## BaBrP (space group Cc)
DFT-PBEsol results
remark: doubtful: the gap is so narrow that the bands may be inverted
hole effective mass (harmonic mean over directions): 1.071 m₀

## SrMg2Bi2 (space group P-3m1)
DFT-PBE results
remark: doubtful
computed E_gap: 0.41 eV

## Al2GaInP4 (space group Pm), 2/2 superlattice
PET-MAD-S 1.6+D3(BJ) (machine-learned potential) results
atomic volume: 21.4 Å³ per atom

## GeNiRuSi (space group Pm)
MACE-MPA-0 (machine-learned potential) results
heat of formation: -0.42 eV atom⁻¹

## ReW2 (space group Fmmm)
DFT (r2SCAN) results
atomic volume: 15.6 Å³ per atom

## Ge2TaZr (space group Pmmm)
DFT-PBE results
cell length a: 3.801 Å
cell parameter along the b axis: 3.875 Å
c: 4.925 Å
ρ: 9.555 g cm⁻³
avg. NN distance rNN: 2.714 Å
average bond length from Ta to its 4 closest atoms: 2.714 Å

## PdRh (space group P4/mmm), 1/1 superlattice
PET-OMAD-S (machine-learned potential) results
atomic volume: 14.0 Å³ per atom

## InSbTe3, free-standing 2D crystal
DFT (r2SCAN) results
remark: doubtful
conduction band minimum below the vacuum level: 4.50 eV

## MnFeCoNi2 (space group Pc), 2 + 2 superlattice
DFT (r2SCAN) results
net magnetization: 1.92 Bohr magnetons per atom

## Al2NP (space group R3m)
DFT-PBEsol results
remark: doubtful: it includes the strain energy of another functional's geometry
heat of formation: -0.69 eV atom⁻¹

## SbScTe3, free-standing 2D crystal, two monolayers in the same orientation, tellurium above antimony
r2SCAN+rVV10 results
remark: doubtful
conduction band minimum below the vacuum level: 3.48 eV

## GeSiTi (space group F222)
optB88-vdW results
DOS near EF (about ±0.4 eV): 0.374 states/eV per atom

## AlGaO6Sc2 (space group R3)
DFT-PBE results
atomic volume: 10.6 Å³ per atom

## Pt3SSn2Te (space group R3m)
DFT-PBE results
heat of formation: -0.28 eV atom⁻¹

## CrSe2, sheet, two layers, parallel, Se over a deeper Se
rVV10 results
work function φ: 5.73 eV

## B2FeMn (space group Pmn2_1)
TPSS results
DOS near EF (about ±0.4 eV): 0.538 states/eV per atom
near-EF spin polarization: -42.10 %
largest on-site spin moment: 1.837 μ_B